First-principles data

We ran DFT (PBE) on CuNi (P-6m2) and found that its average vF is 3.289 10⁵ m/s and its maximum atom-resolved spin moment is 0.224 μ_B.
We ran PBE+D3(BJ) on GaAuSSe (Cm) (-0.5% isotropic strain within the (001) plane) and found that its average vF is 2.986 10⁵ m/s, its energy relative to the unstrained structure is 0.454 meV/atom and its mean in-plane stress (negative in compression) is -0.643 GPa.
We ran DFT (PBEsol) on Pt3Fe (Pm-3m) (on the lattice of Ni3Fe) (remark: doubtful) and found that its average vF is 3.719 10⁵ m/s and its electron spin polarization in an energy window around EF is -28.53 %.
We ran DFT (PBE) on NaSb (P6_3/mmc) (starting prototype: wurtzite) (remark: doubtful) and found that its average vF is 3.469 10⁵ m/s.
We ran DFT (PBE) on Ni2SnBi (P-6m2) (remark: doubtful) and found that its average vF is 6.141 10⁵ m/s.
We ran DFT-LDA on SnZnTa2 (Pmmm) (remark: doubtful) and found that its average vF is 4.333 10⁵ m/s.
When L12 PdCu3 (Pm-3m) (started as Pm-3m) is calculated with r2SCAN meta-GGA (remark: doubtful), the average vF is 6.783 10⁵ m/s.
When Cu3Pt (Pm-3m) is calculated with PW91 (remark: doubtful), the average vF is 5.612 10⁵ m/s.
When CdFeOS (R3m) (-1.5% uniaxial strain along [0001]) is calculated with DFT (PBE), the average vF is 1.749 10⁵ m/s, the electron spin polarization in an energy window around EF is -59.24 % and the maximum atom-resolved spin moment is 3.318 μ_B.
We ran DFT (PBE) on PbSnBi2 (P3m1) (remark: doubtful) and found that its average vF is 5.730 10⁵ m/s.
We ran r2SCAN meta-GGA on hcp rhenium (+1.5% isotropic strain within the (0001) plane) (remark: doubtful) and found that its average vF is 4.761 10⁵ m/s.
We ran DFT-LDA on ordered MnSe0.5Te0.5 (P-6m2) and found that its average vF is 2.801 10⁵ m/s and its maximum atom-resolved spin moment is 3.701 μ_B.
When CdGeP2 (cadmium germanium diphosphide) (R3m) (-3% isotropic strain within the (0001) plane) is calculated with DFT-LDA (remark: doubtful), the average vF is 4.038 10⁵ m/s.
When rock-salt silver monofluoride (Fm-3m) (uniaxial [001] strain of +1.2%) is calculated with DFT (PBEsol), the average vF is 2.260 10⁵ m/s.
When L12 Au3Pd is calculated with r²SCAN+rVV10, the average vF is 9.108 10⁵ m/s.
We ran DFT (PBE) on BaSi (Cmcm) (at 0.5 GPa) (remark: doubtful) and found that its average vF is 3.053 10⁵ m/s.